Calculations on Sr3PbSe2S2 (I4/mmm, No. 139) with r2SCAN yield an electronic permittivity by r2SCAN of 6.59.
With r2SCAN+rVV10, we obtain for Ag2SeI6 (C2/m, No. 12) a volume of 36.0 Å³ per atom.